Simulation summary

thermal ALD, film: Ti₅Si₃, starting surface: Ti₅Si₃(0001), mixed Si/Ti termination, pulse sequence: TiI₄, SiHCl₃, H₂ (doses: 10 Pa for 2 s then 100 Pa for 10 s then 100 Pa for 10 s, with 5 s purges) was studied in a mean-field microkinetic model on rev-vdW-DF2 (worse than guessing on published processes) (remark: this model missed its lab check; some by-products' volatility is assumed; no growth of Ti5Si3; that may be false, as this functional puts deposition too far uphill), where its net Si growth per cycle (200 °C) equals 0.00 atoms/nm² and its net Ti growth per cycle (200 °C) equals 0.00 atoms/nm².
Within a mean-field microkinetic model on RPBE//rev-vdW-DF2 (worse than guessing on published processes), thermal ALD of TiSi on Si-terminated TiSi(210) (axes b < c < a) from Ti(CH3)2Cp2, then SiH2I2 (doses: 10 Pa for 2 s then 100 Pa for 10 s, with 5 s purges) (remark: this model missed its lab check; growth from the precursor alone may be false; the model has no sink for the precursor's carbon, so any that stays limits growth; some by-products' volatility is assumed; no growth of TiSi; that may be false, as this functional puts deposition too far uphill) is found to have a net Si growth per cycle (400 °C) of 0.00 atoms/nm² and a net Ti growth per cycle (400 °C) of 0.00 atoms/nm².